MgZnTe2 in No. 115 by r²SCAN -> static dielectric constant ε0 8.9
Al2Ga3P3Se3 in No. 6 by PBEsol -> theoretical band gap 0.89 eV
RhPtNiAl3 in P3m1, -4.5% biaxial strain in the (0001) plane, other dimensions held by HSE06 -> electronic density of states near the Fermi level (within about 0.2 eV) 0.368 states/eV per atom
HgMg2S2Se in No. 160 by HSE06 -> theoretical band gap 1.59 eV
Na2YBiO4 in No. 10, P = 5 GPa by PBEsol (remark: without LO-TO splitting) -> highest optical phonon frequency at Γ 489 cm-1
Be2Ge2P3Sb in C2 by r²SCAN -> hole conductivity effective mass (directional harmonic mean) 0.207 m_e
RhCu in No. 129 by PBEsol -> bulk resistivity at room temperature 12.7 μΩ-cm
Sc2Ag4Cu2B in No. 139 by SevenNet-0 (machine-learned potential) (remark: without LO-TO splitting) -> highest optical phonon frequency at Γ 463 cm-1
CaPdAlSi2 in I-4m2 by BEEF-vdW -> electronic density of states near the Fermi level (within about 0.2 eV) 0.224 states/eV per atom
RbKBr2F2 in No. 63, +1.5% (100) biaxial strain by PBEsol -> strain-induced change in total energy 1.796 meV/atom, mean biaxial stress (tension positive) 0.740 GPa
Ag2ZnSiO4 in No. 7, ε_[001] = -1%, uniaxial by r²SCAN (remark: without LO-TO splitting) -> highest optical phonon frequency at Γ 931 cm-1
ScPd2Ag in No. 123 by r²SCAN -> wavenumber of the lowest-lying optical phonon at the Brillouin zone centre (negative if imaginary) 124.8 cm-1, phonon contribution to the basal-plane electrical resistivity at 300 K 14.54 μΩ-cm, phonon-limited resistivity along the c axis at 300 K 15.37 μΩ-cm, electron-phonon coupling constant λ 0.087, electron mean free path (EMFP) at 300 K 44.45 nm
HfTiGe4 in Amm2, +2.4% biaxial strain in the (001) plane, other dimensions held by PET-OMat-S (machine-learned potential) -> wavenumber of the lowest-lying optical phonon at the Brillouin zone centre (negative if imaginary) 79.62 cm-1
Fe3Se in No. 63 by SevenNet-0 (machine-learned potential) (remark: doubtful: it relaxed to a cell whose proportions differ from the given one's by over 8%; without LO-TO splitting) -> highest optical phonon frequency at Γ 310 cm-1
NaMg4SbBi2 in No. 123 by SevenNet-l3i5 (machine-learned potential) -> atomic volume 31.1 Å³ per atom
RbCaAt3 in No. 194 by r²SCAN -> heat of formation -1.80 eV per atom